When an O atom (neighbours In at 2.08 Å (which has 5 O), In at 2.08 Å (6 O), Zn at 2.15 Å (5 O), In at 2.50 Å (5 O); 3.76 Å from the defect) at an O vacancy (charge 0; the missing O was bonded to 3 In and 1 Ga; nearest metals In at 1.7 Å, In at 2.3 Å, Ga at 2.5 Å, Ga at 2.8 Å and In at 2.8 Å) in non-crystalline In–Ga–Zn oxide with [In]:[Ga]:[Zn] = 2:3:1 is calculated with r2SCAN with a full core hole (remark: such values missed their lab check; a learned potential made the glass), the shift of the onset of the O K-edge absorption (relative to the same atom without the defect) is -1.16 eV and the shift of the centroid of the O K-edge absorption (relative to the same atom without the defect) is -0.32 eV.

When an O atom (neighbours Zn at 1.93 Å (which has 4 O), Zn at 1.96 Å (4 O), In at 2.16 Å (6 O), Zn at 2.28 Å (5 O); 3.98 Å from the defect) at an O vacancy (charge 0; the missing O was bonded to 1 In and 3 Zn; nearest metals Zn at 1.5 Å, Zn at 1.7 Å, Zn at 1.8 Å, In at 2.8 Å and In at 2.9 Å) in amorphous indium-zinc oxide (1:2 In:Zn) is calculated with r2SCAN with a full core hole (remark: such values missed their lab check; a learned potential made the glass), the shift of the onset of the O K-edge absorption (relative to the same atom without the defect) is -0.18 eV and the shift of the centroid of the O K-edge absorption (relative to the same atom without the defect) is 0.17 eV.

When an O atom (neighbours In at 2.17 Å (which has 5 O), In at 2.19 Å (5 O), In at 2.26 Å (4 O), In at 2.32 Å (5 O); 2.41 Å from the defect) at an O vacancy (charge 0; the missing O was bonded to 3 In; nearest metals In at 1.6 Å, In at 1.8 Å, In at 2.3 Å, Ga at 3.6 Å and In at 3.8 Å) in amorphous indium-gallium oxide (3:1 In:Ga) is calculated with r2SCAN with a full core hole (remark: such values missed their lab check; a learned potential made the glass), the shift of the onset of the O K-edge absorption (relative to the same atom without the defect) is -0.38 eV and the shift of the centroid of the O K-edge absorption (relative to the same atom without the defect) is -0.14 eV.

When the O atom (of those within 4 Å) whose 1s level changes most at an O vacancy (charge +2) in amorphous In-Ga-Zn oxide (In:Ga:Zn = 5:1:6) is calculated with LAK with a full core hole on r2SCAN geometries (remark: such values missed their lab check; a learned potential made the glass; some sites aren't minima in HSE06; some sites include a lasting rearrangement of the glass), the shift of the onset of the O K-edge absorption (relative to the same atom without the defect, highest of 28 sites) is 0.32 eV, the scatter (1σ) of the shift of the onset of the O K-edge absorption (over 28 sites) is 0.39 eV, the shift of the onset of the O K-edge absorption (relative to the same atom without the defect, mean over the 3 sites where it's bonded to 2 In and 1 Zn) is -0.54 eV, the shift of the onset of the O K-edge absorption (relative to the same atom without the defect, mean over the 3 sites where it's bonded to 4 In) is -0.70 eV, the shift of the onset of the O K-edge absorption (relative to the same atom without the defect, mean over the 5 sites where it's bonded to 1 In, 1 Ga and 2 Zn) is -0.57 eV and the shift of the onset of the O K-edge absorption (relative to the same atom without the defect, mean over the 5 sites where it's bonded to 1 In and 3 Zn) is -0.25 eV.

When an O atom (neighbours Zn at 1.92 Å (which has 4 O), Zn at 2.02 Å (4 O), In at 2.16 Å (5 O), Zn at 2.16 Å (4 O); 2.25 Å from the defect) at an O vacancy (charge 0; the missing O was bonded to 3 In and 1 Zn; nearest metals In at 1.9 Å, Zn at 2.3 Å, In at 2.4 Å, In at 2.5 Å and Zn at 2.8 Å) in amorphous In-Ga-Zn oxide (In:Ga:Zn = 2:1:3) is calculated with r2SCAN with half a core hole (remark: such values missed their lab check; a learned potential made the glass; it may ionize in a larger cell), the shift of the onset of the O K-edge absorption (relative to the same atom without the defect) is -0.36 eV and the shift of the centroid of the O K-edge absorption (relative to the same atom without the defect) is -0.55 eV.

We ran r2SCAN with half a core hole on an O atom (of a hydroxyl; neighbours In at 2.28 Å (which has 6 O), In at 2.41 Å (6 O), In at 2.48 Å (6 O); H at 0.965 Å; 0.97 Å from the defect) at interstitial H (charge +1; as a hydroxyl; nearest metals In at 2.7 Å, Zn at 2.7 Å, Zn at 2.8 Å, In at 2.8 Å and In at 2.9 Å) in non-crystalline In–Ga–Zn oxide with [In]:[Ga]:[Zn] = 4:1:1 (remark: such values missed their lab check; a learned potential made the glass) and found that its shift of the onset of the O K-edge absorption (relative to the same atom without the defect) is 2.27 eV and its shift of the centroid of the O K-edge absorption (relative to the same atom without the defect) is 1.56 eV.

When an O atom (neighbours Ga at 1.88 Å (which has 5 O), Ga at 2.08 Å (5 O), In at 2.17 Å (5 O), In at 2.34 Å (5 O); 1.56 Å from the defect) at an O vacancy (charge +2; the missing O was bonded to 2 In and 1 Ga; nearest metals Ga at 2.0 Å, In at 2.1 Å, In at 2.5 Å, In at 3.0 Å and In at 3.2 Å) in amorphous In-Ga oxide (In:Ga = 1:2) is calculated with r2SCAN with half a core hole (remark: such values missed their lab check; a learned potential made the glass), the shift of the onset of the O K-edge absorption (relative to the same atom without the defect) is 0.24 eV and the shift of the centroid of the O K-edge absorption (relative to the same atom without the defect) is -0.07 eV.